DFT results

CdHgZn4Te6 [P3m1] / GGA-PBEsol / directional harmonic mean hole mass ⟨1/mh*⟩⁻¹: 0.162 m_e
MnFe [#187], ordered P-6m2 structure with 56% unlike-atom pairs / HISS (remark: doubtful: it includes the strain energy of another functional's geometry) / energy relative to the P-3m1 ordering: 68.33 meV atom⁻¹
A15 Ta3Sn, 4 GPa / HSE / density of states within about 0.2 eV of the Fermi energy: 0.720 states/eV per atom
Al4Ru2CoCu [Amm2], on the lattice of Ti4Ru2CoCu / r²SCAN / net spin moment: 0.1 μB/atom